Computed values

HSE06 (partly with r2SCAN force constants) + T-matrix and Boltzmann transport predicts that a B_{Si} center in 3C-silicon carbide (charge -1, no free-carrier scattering, 1e20 defects/cm³) (remark: the same calculation in r2SCAN missed its lab check on dopants that give free carriers; the defect's scattering is probably a little low) has a κ_ph at 300 K for a 20 nm phonon-boundary scattering length of 35.0 W/m-K, a κ_ph at 300 K for a 100 nm phonon-boundary scattering length of 97.6 W/m-K and a κ_ph at 300 K for a 1000 nm phonon-boundary scattering length of 231 W/m-K.